DFT results

## TaNbCo6 (P4/mmm)
LDA results
volume: 11.2 Å³ per atom

## Ti6AlSiC4 (P-6m2)
PBE results
volume: 12.4 Å³ per atom

## MoSeTe, sheet, in-plane strain: -1.5%, biaxial
AM05 results
E_strained − E_unstrained: 6.540 meV per atom
mean in-plane 2D stress (positive = tensile): -2.124 N/m

## LaBiAl2O6 (P-3m1)
PBEsol results
hole conductivity effective mass (directional harmonic mean): 1.924 m_e

## ordered IrGe0.5Si0.5 (Pmn2_1), [100] axis strained uniaxially by -3%
PBE results
volume: 15.1 Å³ per atom

## Mg2SnPCl3 (P4/mmm)
PET-MAD-S 1.6 (machine-learned potential) results
C44: 19.37 GPa

## ordered PtGe0.25Si0.75 (Pm)
PBEsol results
unit-cell parameter a: 5.629 Å
lattice constant b: 3.629 Å
cell length c: 5.958 Å
theoretical density: 12.78 g/cm^3
mean nearest-neighbour (NN) spacing: 2.430 Å
β (conventional cell): 90.19 °

## CoAg2Cu2 (R3m), +1.5% biaxial strain in the (0001) plane
PBEsol results
volume: 13.7 Å³ per atom

## La2Si2O7 (P2_1/m)
r2SCAN results
remark: without LO-TO splitting
maximum zone-center phonon frequency (no LO-TO splitting): 1026 cm^-1

## CuBiS2 (Pnma), +3% uniaxial strain along [100]
HSE06 results
calculated Eg^dir: 1.287 eV
experimental value: unstrained CuBiS2 (Pnma): band gap 1.65 eV (approximate value)

## PtNiGeSi (Pm)
PBE results
enthalpy of formation: -0.46 eV atom⁻¹

## ordered Sn0.5Ge0.5HfO4 (Cmm2), pressurized to 4 GPa
PBE results
calculated Eg^dir: 2.451 eV

## Ni4GeSi (Pmc21), -2.4% biaxial strain in the (100) plane
PBEsol results
unit-cell parameter a: 3.829 Å
lattice constant b: 6.937 Å
cell length c: 4.864 Å
theoretical density: 8.623 g/cm^3
mean nearest-neighbour (NN) spacing: 2.306 Å
shortest center-to-vertex distance in the Si coordination polyhedron: 2.251 Å

## pyrite-type SnO2 (Pa-3)
PBE results
remark: doubtful
hole conductivity effective mass (directional harmonic mean): 2.701 m_e

## RuBC (P-6m2)
r2SCAN results
remark: not the ground state
magnetic moment: 0.48 μB per atom

## HfGeSi2O8 (Pmmm), +3.6% strain along [100], no Poisson relaxation
PBE results
hole conductivity effective mass (directional harmonic mean): 1.728 m_e
uniaxial normal stress (compression negative): 16.32 GPa